Simulation summary

Rh(CH2CHCH2)(CO)2* → Rh(CH2CHCH)(CO)2* + H* elementary reaction on Si-terminated MnP-type RhSi ((011) facet, axes b < a < c) with an I precoverage of 7.6 per nm², simulation cell of 1.58 nm² in the surface plane by RPBE//rev-vdW-DF2 (remark: the layer rearranges into a higher form than its reference, and a lower one may exist; only an estimate, as no saddle converged) => transition-state energy referenced to the vapor-phase reactant 5.13 eV
second TS for breaking the Si-Si bond of SiF3-SiH2OH (model cluster for silicon) by F⁻ ion in water, 3 further explicit waters, etchant at 1 mol/L, associative path; at this point: Si-O forms, Si-Si breaks and H transfer by B3LYP-D4/C-PCM => Si–Si distance to the leaving group 3.214 Å, absolute value of the imaginary frequency 106 cm^-1, r(Si–O, forming) 1.719 Å, ∠(incoming group···central atom–leaving group) 75 degrees
FeNi (P4/mmm, no. 123), (001) face, L1₀, 17.7 Å slab relaxed in a 1×1 surface cell, cleaved between planes 1.77 Å apart, Ni-terminated on one face and Fe-terminated on the other, outermost Ni atom of the Ni-terminated face by DFT (PBEsol) => atomic displacement along the outward surface normal from the bulk-truncated position -0.08 Å, in-plane shift Δr∥ from the bulk lattice site 0.00 Å, net Bader charge -0.15 e, minimum Ni-Fe distance 2.426 Å, magnetic moment on the atom 0.72 Bohr magnetons
diamond (carbon), complex formed by Al on a lattice site and N on a lattice site (Al_C–N_C), charge -1, spin 1/2, about Cs symmetry, nucleus: C with 3 C at 1.49 to 1.50 Å, with the most spin by hybrid DFT (HSE06) => smallest-magnitude principal value of the ¹³C hyperfine tensor 130 MHz, middle principal component of the carbon-13 HFC tensor (ordered by magnitude) 131 MHz, principal ¹³C hyperfine coupling constant of largest magnitude 319 MHz, core-polarization contribution to the ¹³C isotropic hyperfine coupling constant -75.3 MHz
aluminium nitride (AlN), Mn dopant on an Al site (Mn_Al), q = +2, 2 unpaired spins by HSE06 (partly with r2SCAN force constants) + T-matrix (remark: not checked against measurements; the defect's scattering is probably a little low; a charged defect's resonance can depend on the cell's size; leaves out scattering by the defect's spin or reorientation) => minimum resonant phonon-scattering frequency, sharp or broad, from the phase shifts δ(ω) 6.7 THz
the reaction Al(CH3)2(Cp)* → Al(CH3)(Cp)* + CH3* on Al/Ru-terminated RuAl(110) by harmonic transition-state theory on RPBE//rev-vdW-DF2 (remark: no saddle was found on the path) => log₁₀ of the surface reaction probability per collision from the gas phase at 300 °C 0.0
isolated Ti adatom on monolayer WS2 under 3% biaxial tensile strain by DFT (PBEsol) (remark: the same calculation in r2SCAN+rVV10 missed its lab check on barriers; a closer site of lower spin may have been missed) => adatom migration barrier for hopping in the most favourable direction 0.639 eV
Si3N4 on polar Al0.25Ga0.75N surfaces, N dangling bond (backed by two Al and one Ga) (charge 0; spin moment 1 μB; 1.0 Å into the Al0.25Ga0.75N from the interface at the N face (000-1) of Al0.25Ga0.75N; nearest its centre are N at 0.0 Å, Al at 1.9 Å and Al at 1.9 Å) in a stack by PBEsol on HSE06 geometries (remark: atoms' shifts narrowly missed their lab check; one small model of the interface) => defect-induced N 1s XPS binding energy shift in the initial-state approximation for the one atom of the lower-valued of 2 types located 3.1 Å from the center of the defect -0.07 eV, defect-induced initial-state N 1s binding-energy shift for one atom 3.1 Å from the defect center (higher-valued of 2 site types at that distance) 0.17 eV, defect-induced N 1s core-level binding energy shift (initial-state approximation, mean of 4 atoms at 3.2 Å from the defect centre) -0.10 eV, initial-state contribution to the defect-induced N 1s binding-energy shift of an atom 3.4 Å from the defect's center 0.17 eV
metallic silver (Ag) (Fm-3m, no. 225), free-standing wire, 2.29 nm across and running along [110],, temperature 300 K, axial current flow, 69 atoms in the 1D unit cell by PBEsol on rescaled r2SCAN geometries (remark: not checked against measurements) => ballistic conductance Gb 46.4 G₀, conductance per unit cross-section in the ballistic limit 0.896 ×10¹⁵ S/m², ballistic conductance per unit area normalised by its bulk value 0.969, CRTA conductivity divided by the bulk value at identical τ 0.876
iridium(IV) oxide (IrO2) (P42/mnm, no. 136), Y dopant on an Ir site (Y_Ir) by optB86b-vdW on r2SCAN geometries (remark: not checked against measurements) => heat of solution of yttrium (references: bulk Y and bulk Ir) -5.76 eV
β-gallium sesquioxide, Zn dopant on a Ga site (Zn_Ga), at the Ga site with 4 O neighbors (average distance 1.84 Å), spin moment 2 μB in the +1 charge state and 1 μB in the 0 charge state, with the 0 charge state in a metastable structure by hybrid DFT (HSE06) (remark: the host also self-traps holes; such energies were too low in their lab check) => vertical optical transition energy for hole ionization at q = +1 2.01 eV
pentatungsten trisilicide (W5Si3) (I4/mcm, no. 140), W5Si3-type, uniaxial tension along [001], other stress components relaxed by RPBE (remark: past the first instability in r2SCAN) => σ_true (tension, ε = 37.5%) 29.7 GPa, σ_true (tension, ε = 40%) 29.7 GPa, σ_true (tension, ε = 42.5%) 29.2 GPa, σ_true (tension, ε = 45%) 28.4 GPa